Compound  Space group  Functional  Remark  Result
SrNi2Ti2O7  Fmm2  r²SCAN+U shifted to the HSE06 gap  -  photon energy hν at the 1 per micron onset of direct absorption 4.20 eV; calculated energy difference ΔE (absorption onset minus band gap) 0.32 eV; photon energy hν at the 10 per micron onset of direct absorption 4.64 eV; optical absorption coefficient for vertical transitions at a wavelength of 589 nm 0.00 per μm; ideal solar cell efficiency for a 0.5 μm thick absorber with direct absorption only 0.0 %
Hf2MoGa  P4/mmm  r2SCAN  -  ρλ along the worst axis 16.1 ×10⁻¹⁶ Ω m²
yttrium oxide fluoride  Pnma  r2SCAN  -  average Bader charge of Y 2.28 e; average Bader charge of O -1.43 e; average Bader charge of F -0.85 e
AgC3O2N4H3  P-1  HSE06  -  calculated smallest direct gap 4.77 eV; calculated band gap with SOC 4.66 eV
Eu4As2O  I4/mmm  r²SCAN+rVV10  -  magnetization 1.86 T; spin polarization ratio at the Fermi level 97 %
CaZnGa2Al  I-4m2  r2SCAN  -  Bader volume averaged over Ca sites 14.3 Å^3; Bader volume averaged over Zn sites 18.1 Å^3; Bader volume averaged over Ga sites 25.6 Å^3; Bader volume averaged over Al sites 11.9 Å^3
ScIn8  I4/mmm  r2SCAN  elastically unstable  11 component of the elastic stiffness tensor in Voigt notation 14.3 GPa; 12 component of the elastic stiffness tensor in Voigt notation 87.9 GPa; 13 component of the elastic stiffness tensor in Voigt notation 45.9 GPa; 33 component of the elastic stiffness tensor in Voigt notation 57.3 GPa; 44 component of the elastic stiffness tensor in Voigt notation -12.7 GPa; 66 component of the elastic stiffness tensor in Voigt notation -5.4 GPa
C6H6NBr  P2_1/m  r²SCAN+rVV10 shifted to the HSE06 gap  -  photon energy hν at the 1 per micron onset of direct absorption 4.82 eV; calculated energy difference ΔE (absorption onset minus band gap) 0.04 eV; photon energy hν at the 10 per micron onset of direct absorption 4.90 eV; optical absorption coefficient for vertical transitions at a wavelength of 589 nm 0.00 per μm; ideal solar cell efficiency for a 0.5 μm thick absorber with direct absorption only 0.0 %
Zn2NBr  Pnma  r2SCAN  -  electron effective mass along c 0.24 m_e; electron m* (∥ b) 0.24 m_e; effective electron mass in the a direction 0.26 m_e
Ca3Ag4  R-3  r2SCAN  -  bare plasma frequency ωpl 3.68 eV; RMS Fermi velocity 5.51 ×10⁵ m/s; ρ·λ 21.4 ×10⁻¹⁶ Ω m²; lowest plasma frequency ωp 3.62 eV; maximum Drude plasma frequency 3.71 eV; resistivity–mean free path product along the best axis 21.2 ×10⁻¹⁶ Ω m²
NaTlBeF4  P2_1/m  r²SCAN+rVV10  -  Tl 6s orbital occupancy per atom 1.8; band center ε_6s − E_VBM of occupied Tl states -1.50 eV; Tl 6p orbital occupancy per atom 0.4; band center ε_6p − E_VBM of occupied Tl states -2.99 eV; F 2p orbital occupancy per atom 5.7; band center ε_2p − E_VBM of occupied F states -2.63 eV
Hf4AgZn  P4/mmm  r2SCAN  -  average Bader charge of Ag -1.19 e; average Bader charge of Zn -1.16 e
Tl2AgBiBr6  P21/c  r²SCAN+rVV10  -  V/N 32 Å³ per atom
cubic Laves phase ZrFe2  -  HSE06  -  calculated Eg 0.0 eV
CsNaGa2H8  R-3  r2SCAN  -  in-plane (ab) hole effective mass 3.0 m_e; mh* (∥ c) 3.7 m_e
Hf6CoSb2  P-62m  r2SCAN  -  imaginary part of the dielectric constant due to interband transitions at 0.5 eV 43; imaginary part of the dielectric constant due to interband transitions at 0.75 eV 30; imaginary part of the dielectric constant due to interband transitions at 1 eV 24; imaginary part of the dielectric constant due to interband transitions at 1.25 eV 28; imaginary part of the dielectric constant due to interband transitions at 1.5 eV 29; imaginary part of the dielectric constant due to interband transitions at 2 eV 18
NiMnPdS4  Imma  r2SCAN  -  bare plasma frequency ωpl 2.65 eV; RMS Fermi velocity 3.41 ×10⁵ m/s; ρ·λ 25.8 ×10⁻¹⁶ Ω m²; lowest plasma frequency ωp 2.38 eV; maximum Drude plasma frequency 3.02 eV; resistivity–mean free path product along the best axis 20.6 ×10⁻¹⁶ Ω m²
HfNb2Fe9  R-3m  r2SCAN  -  11 component of the elastic stiffness tensor in Voigt notation 313 GPa; 12 component of the elastic stiffness tensor in Voigt notation 110 GPa; 13 component of the elastic stiffness tensor in Voigt notation 94.6 GPa; 33 component of the elastic stiffness tensor in Voigt notation 298 GPa; 44 component of the elastic stiffness tensor in Voigt notation 84.6 GPa; 14 component of the elastic stiffness tensor in Voigt notation 9.9 GPa
Sr2MnSb2  Pnma  r²SCAN+rVV10  -  average Bader charge of Sr 1.41 e; average Bader charge of Mn 0.56 e; average Bader charge of Sb -1.69 e
Ni9SbAs2  P4/mmm  r2SCAN  -  unsigned quadrupole coupling constant (QCC) of As 7.57 MHz; highest pure quadrupole resonance frequency of arsenic 3.79 MHz
Ba2InF8  C2/m  r2SCAN  -  Ba 5p orbital occupancy per atom 5.9; band center ε_5p − E_VBM of occupied Ba states -8.43 eV; In 5s orbital occupancy per atom 0.4; band center ε_5s − E_VBM of occupied In states -4.33 eV; In 5p orbital occupancy per atom 0.5; band center ε_5p − E_VBM of occupied In states -2.99 eV
LiBrF6  C2/m  r²SCAN+rVV10  -  hole mass along an axis tilted 17° from [101] 2.6 m_e; hole mass along an axis tilted 17° from [10−1] 5.1 m_e; hole effective mass along b 9.8 m_e
BaSc2P2  P-3m1  r²SCAN+rVV10  -  density of states at the Fermi level 0.53 per eV per atom
TiRh2Al8  Immm  r2SCAN  -  mean ε2 over 800–2500 nm (interband only, no Drude term) 27
Ba2Pt2Ag  Immm  r2SCAN  -  bare plasma frequency ωpl 3.43 eV; RMS Fermi velocity 6.18 ×10⁵ m/s; ρ·λ 27.9 ×10⁻¹⁶ Ω m²; lowest plasma frequency ωp 2.15 eV; maximum Drude plasma frequency 4.40 eV; resistivity–mean free path product along the best axis 20.9 ×10⁻¹⁶ Ω m²
Sc2CuGe  P2_1/m  r2SCAN  -  average Bader charge of Sc 1.50 e; average Bader charge of Cu -1.25 e; average Bader charge of Ge -1.75 e
DyRu3B2  P6/mmm  r2SCAN  -  ρλ along the worst axis 12.9 ×10⁻¹⁶ Ω m²
Sr2CuGa  R3m  r²SCAN+rVV10  -  shear modulus of elasticity 10.2 GPa; E 26.4 GPa; Poisson's ratio ν 0.30; crystallographic density Dx 3.92 g cm⁻³; bulk modulus 20.6 GPa; universal anisotropic index 2.0
C15H6CuN7S  Pmn2_1  r²SCAN+rVV10 shifted to the HSE06 gap  -  calculated energy difference ΔE (absorption onset minus band gap) 0.22 eV; photon energy hν at the 10 per micron onset of direct absorption 2.41 eV; optical absorption coefficient for vertical transitions at a wavelength of 589 nm 2.7 per μm; ideal solar cell efficiency for a 0.5 μm thick absorber with direct absorption only 20.9 %
Li3Fe2(PO4)3  R-3  HSE06  -  calculated smallest direct gap 3.85 eV
SrCa2P2  P-3m1  r²SCAN+rVV10  -  P 3p orbital occupancy per atom 5.0; band center ε_3p − E_VBM of occupied P states -0.82 eV
Mn2GaAl  Pmmm  r2SCAN  -  V/N 14 Å³ per atom